the aqueous cleavage of the Si-C bond of SiF3-CH3 (a cluster model of a low-k organosilicate) by water, 1 further explicit water, in pure water, associative path | DLPNO-CCSD(T)/CBS//B3LYP-D4 plus ωB97M-V/SMD solvation (remark: this method missed its lab check) | relative Gibbs energy of the intermediate adduct (25 °C, separated reactants taken as zero) 37.7 kJ/mol | ΔG‡ of TS2 for Si–C cleavage with 2 H transfers at 25 °C, measured from the separated reactants 178.6 kJ/mol
aqueous-phase peracetic acid oxidation of the Ge-Sn bond in a Ge(OH)₃-SnH₃ cluster representing GeSn, multistep oxidation in 1 M etchant with 3 extra explicit solvent waters | LC-ωPBE-D3(BJ)/SMD//B3LYP-D4 (remark: this method missed its lab check) | relative Gibbs energy of the intermediate adduct (25 °C, separated reactants taken as zero) 38.6 kJ/mol | ΔG of the second saddle point relative to separated reactants, Sn-O bond formation, Ge-Sn and O-O bond rupture, 2 H transfers, 25 °C 118.2 kJ/mol
aqueous-phase Si–F scission of Si(OH)₃-F by H₃PO₄, 1 M etchant, 3 more waters treated explicitly, associative channel | LC-ωPBE-D3(BJ)/SMD//B3LYP-D4 (remark: this method missed its lab check) | relative Gibbs energy of the intermediate adduct (25 °C, separated reactants taken as zero) 19.1 kJ/mol
the aqueous cleavage of the Si-O bond of Si(OSiH3)2F-OSiH3 (a cluster model of SiO2) by F⁻, 3 further explicit waters, etchant at 1 mol/L, associative path | LC-ωPBE-D3(BJ)/SMD//B3LYP-D4 (remark: this method missed its lab check) | relative Gibbs energy of the intermediate adduct (25 °C, separated reactants taken as zero) 13.0 kJ/mol